DFT results

When Ta on Si's site in diamond cubic Si [Fd-3m] (charge 0, spin 1/2, about D2d symmetry, nucleus: Si with 4 Si at 2.35 to 2.36 Å, 3.88 Å from the atom with the most spin, mean of 4 alike) is calculated with PBEsol on HSE06 geometries (remark: the isotropic part lacks core polarization), the isotropic ²⁹Si hyperfine coupling a is -0.49 MHz and the axial ²⁹Si hyperfine coupling b (A∥ = a + 2b) is 0.21 MHz.
We ran HSE06 on r2SCAN geometries on an O atom (bonded to 3 In and 1 Zn; 3.10 Å from the defect) at an O vacancy holding two H (charge +2; as one H on metal and a hydroxyl; the missing O was bonded to 1 In and 3 Zn; nearest metals Zn at 1.9 Å, Zn at 1.9 Å, In at 2.4 Å, Zn at 2.5 Å and Zn at 3.0 Å) in non-crystalline In-Zn oxide of metal composition In:Zn = 1:3 (remark: such values missed their lab check; a learned potential made the glass) and found that its quadrupole coupling C_Q of ¹⁷O is -2.54 MHz.
We ran r2SCAN+rVV10 with HSE06 band edges on Al replacing Ge (Al_{Ge}) in α-GeSe (remark: this method missed its lab check) and found that its transition level above valence band (+1/0) is 0.50 eV, its transition level below conduction band (+1/0) is 0.86 eV, its transition level above valence band (0/-1) is 0.75 eV and its transition level below conduction band (0/-1) is 0.61 eV.
When Si_Hf in a-HfO₂ between ruthenium electrodes with (0001) surfaces (mixed O/Ru site (5 O, 3 Ru), 3.0 Å from the electrode's outermost plane at interface 1, 10.5×10¹³ cm⁻²) is calculated with HSE (remark: one site in one model; includes another atom's leaving its site; run without spin), the number of Bader electrons that the electrode gains from the defect is -0.17 and the Bader charge of the Si atom is 3.29 e.
We ran r2SCAN on HSE06 geometries on a vacancy of Hf in HfZrO4 [Pc] (polar orthorhombic phase, Hf and Zr in alternate (001) planes, charge -1, spin 1/2, about C1 symmetry, nucleus: Zr with 7 O at 2.07 to 2.42 Å, 3.26 Å from the atom with the most spin) (remark: the state is in doubt; the isotropic part lacks core polarization; in a test radical the isotropic part was over 25% off the all-electron value) and found that its axial ⁹¹Zr hyperfine coupling b (A∥ = a + 2b) is 0.09 MHz.
When RuO(dmpd) adsorbed on Ru(10-15) (dmpd: 2,4-dimethylpentadienyl) is calculated with rev-vdW-DF2, the net Bader charge on the adsorbate is -0.89 e, the work function change on adsorption (one adsorbate per 1.35 nm²) is -0.50 eV and the highest harmonic wavenumber of the adsorbate is 3121 cm-1.
When a C atom (in C2H5Zn; bonded to 3 H and C) of reacted ZnEt2 (split into C2H5Zn (on Ir) and C2H5 (on Ir)) on Ir(111)-(2×2)-O (θ = 1/4, fcc sites) (coverage 0.98 × 10¹⁴ cm⁻²) is calculated with PBEsol ΔSCF on r2SCAN+rVV10 geometries (remark: its lab check passed, but had no case like this; other products may be lower), the core-level C 1s binding energy (from the Fermi level, calibrated to one measured line) is 283.66 eV.
We ran a collision-limit estimate on ωB97M(2)//PBE0-D3(BJ) on the gas-phase reaction WF2(OH)4 → WF(OH)4 + F (remark: not checked against measurements) and found that its log10 of an upper bound on the high-pressure rate constant in s⁻¹ (200 °C) is -32.5, its log10 of an upper bound on the high-pressure rate constant in s⁻¹ (300 °C) is -24.0 and its log10 of an upper bound on the high-pressure rate constant in s⁻¹ (400 °C) is -18.0.
We ran HSE06 on r2SCAN geometries on an In atom (bonded to 6 O; to 5 O without the defect; 2.53 Å from the defect) at interstitial H (charge -1; as a hydroxyl; nearest metals In at 2.4 Å, In at 2.5 Å, Zn at 2.6 Å, Zn at 2.8 Å and Ga at 3.1 Å) in amorphous InGaZnO₄ with a low mass density of 5.24 g cm⁻³ (remark: such values missed their lab check, which had only other elements; a learned potential made the glass; metals trap two of the electrons, and in HSE06 such forms are almost never as stable as charge +1; includes a lasting rearrangement of the glass) and found that its quadrupole coupling C_Q of ¹¹⁵In is -205 MHz.
When AuCu3-type MgPd₃ (crystal structure from r2SCAN) is calculated with r2SCAN with spin–orbit coupling + Boltzmann transport with a constant mean free path (remark: the same calculation in r2SCAN missed its lab check), the apparent carrier density from the size of the mean Hall coefficient at 295 K is 18.9 ×10²² cm⁻³ and the Hall mobility at 295 K per nm of mean free path is 0.390 cm²/(V s).
When single gallium atom on free-standing graphene with a triple vacancy is calculated with r2SCAN+rVV10 (remark: this method missed its lab check; the path didn't fully converge), the energy relative to the free atom (at the transition state for passing through) is -3.16 eV, the energy relative to bulk Ga (at the transition state for passing through) is -0.12 eV and the energy relative to an adatom on the pristine sheet (at the transition state for passing through) is -2.17 eV.
We ran scalar-relativistic ωB97M-V on a free pair of neutral tungsten and osmium atoms (ΔE = E_pair − ΣE_atom, lowest electronic state identified) (remark: not checked against measurements; lacks spin-orbit coupling, which matters here) and found that its interaction energy (1.1 Å apart) is 164.4 eV, its interaction energy (1.2 Å apart) is 97.62 eV, its interaction energy (1.3 Å apart) is 56.92 eV, its interaction energy (1.4 Å apart) is 31.83 eV, its interaction energy (1.5 Å apart) is 16.51 eV and its interaction energy (1.6 Å apart) is 7.350 eV.